MS0 run on Mo2CrIr5 (Amm2), neutral Mo-on-Ir antisite (site 2 of 3), 32-atom cell finished: DOS within ~0.4 eV of EF = 0.676 states/eV per atom
HSE run on monoclinic Co₅Ru₄NbTa₂ (Pm, #6), neutral V_Ta (next to 6 Co and 6 Ru), 24-site supercell finished: DOS within ~0.4 eV of EF = 0.725 states/eV per atom